Simulation summary

Q: What does r2SCAN give for monoclinic AgZnPd₄Pt₄ [No. 12]?
A: The V/N is 15.1 A^3/atom.

Task: estimate the PBEsol result for tetragonal GeTe₃ [No. 123].
Answer: B0 57 GPa

Task: estimate the AM05+U result for cubic ZrNiF₆ [No. 225].
Answer: net magnetic moment μ 0.25 μB/atom

Q: What does r2SCAN give for rhombohedral LiGePSe [No. 160]?
A: The calculated energy gap is 0.36 eV.

Task: estimate the PBEsol result for Ca2PbSnO6 [P21/c].
Answer: highest zone-center phonon frequency of the computed cell 637.2 cm⁻¹

Task: estimate the PBEsol result for CaZrO3 [R-3c].
Answer: ΔEf -3.39 eV per atom
Experiment gives CaZrO3 (perovskite, Pnma) a formation enthalpy of -1766.9 kJ/mol (298.15 K).

Q: What does r2SCAN give for Mo3W2Ru [P4/mmm]?
A: The (ρλ)_c is 10.84 10⁻¹⁶ Ω m².

Task: estimate the r2SCAN+D3(BJ)-ATM result for triclinic Ga₂Si₂S₃O₃ [No. 1].
Answer: average electron effective mass 0.64 mₑ

Q: What does DD-RSH-CAM give for orthorhombic CdMg₃O₄ [No. 47] (+0.75% uniaxial strain along [100])?
A: The calculated lowest direct band-gap energy E_dir is 5.976 eV.

Q: What does PET-MAD-S 1.6 (machine-learned potential) give for tetragonal Ti₅WC₃N₃ [No. 99]?
A: The B0 is 273 GPa.

Task: estimate the PBEsol result for Ta2PtAg3 [R-3m].
Answer: B0 183 GPa

Task: estimate the PBEsol on HSE06 bands+SOC result for rhombohedral AgBa₂As [No. 160].
Answer: electron mobility averaged over all directions at room temperature 105.0 cm²/Vs, electron mobility perpendicular to the c axis at room temperature 112.2 cm²/Vs and μe along c at room temperature 90.47 cm²/Vs

Task: estimate the HSE06 result for V4CrFe [P4/mmm].
Answer: lowest zone-centre optic mode frequency (negative when imaginary) 121.8 cm⁻¹

Task: estimate the HISS result for monoclinic CoSrS₂O₈ [No. 12].
Answer: net magnetic moment μ 0.25 μB/atom

Q: What does PBEsol give for tetragonal Al₂InP₂Sb [No. 119]?
A: The stiffness matrix element C13 is 51.34 GPa, the stiffness matrix element C33 is 98.13 GPa, the stiffness matrix element C44 is 44.57 GPa, the Hill-averaged Poisson ratio is 0.279, the estimated Vickers hardness (empirical correlation) is 5.248 GPa and the longitudinal wave velocity of the polycrystalline aggregate is 5.373 km/s.

Q: What does PBEsol give for monoclinic Al₅GaP₅As [No. 8] (-2% biaxial strain in the (001) plane)?
A: The static dielectric constant is 10.9.

Q: What does PBEsol give for orthorhombic BiLiRb₂ [No. 63] (+2% biaxial strain in the (001) plane, other dimensions held)?
A: The E(ε) − E(0) is 2.846 meV per atom and the average in-plane normal stress (+ tensile, − compressive) is 0.540 GPa.

Task: estimate the HSE06 result for trigonal AuGeBi [No. 156].
Answer: density of states within about 0.4 eV of the Fermi energy 0.393 states/eV per atom

Q: What does HSE06 give for cubic AlAuFeTa [No. 216] (remark: not the ground state; without LO-TO splitting)?
A: The highest-frequency Γ mode without LO–TO splitting is 246 cm⁻¹.

Task: estimate the HSE06 result for PbZn3Hg2S5Se [Cm].
Answer: V/N 24.0 A^3/atom

Q: What does HSE06 give for monoclinic LiAg₂AsTe₂Se₂ [No. 5]?
A: The V/N is 28.2 A^3/atom.

Q: What does MS-PBEl give for tetragonal PdTa₂ [No. 129]?
A: The V/N is 16.7 A^3/atom.

Task: estimate the LDA result for tetragonal AlHg₂AgSe₄ [No. 121] (remark: without LO-TO splitting).
Answer: highest-frequency Γ mode without LO–TO splitting 353 cm⁻¹

Task: estimate the r2SCAN+D3(BJ) result for K2BaTa2O7 [I4/mmm].
Answer: V/N 14.6 A^3/atom